4H-silicon carbide in P63mc, #186, Si-site vanadium next to the F interstitial, 4H polytype, charge +1, Cs symmetry, atom: the defect's F, with 1 C and 1 V as neighbours by r2SCAN (remark: further local modes may be missing) => largest wavenumber from the one-atom partial Hessian (rest of the lattice frozen) 776 cm-1, Einstein-oscillator wavenumber ν̃_E for one atom vibrating along its second-stiffest axis in an otherwise rigid lattice 247 cm-1, Einstein-oscillator wavenumber ν̃_E for one atom vibrating along its axis of smallest force constant in an otherwise rigid lattice 174 cm-1
alpha-quartz SiO2 in P3221, C on Si's site next to C on Si's site, charge +1, C1 symmetry, atom: the defect's C with the shorter distance to its nearest O, with 3 O as neighbours by r2SCAN => largest wavenumber from the one-atom partial Hessian (rest of the lattice frozen) 1464 cm-1, Einstein-oscillator wavenumber ν̃_E for one atom vibrating along its second-stiffest axis in an otherwise rigid lattice 1078 cm-1, Einstein-oscillator wavenumber ν̃_E for one atom vibrating along its axis of smallest force constant in an otherwise rigid lattice 693 cm-1
diamond cubic Si in Fd-3m, Bi on Si's site next to interstitial Si, charge -1, Cs symmetry, atom: the defect's Si, with 4 Si and 1 Bi as neighbours by PBEsol at r²SCAN's lattice (remark: further local modes may be missing) => largest wavenumber from the one-atom partial Hessian (rest of the 64-site supercell frozen, one k-point) 360 cm-1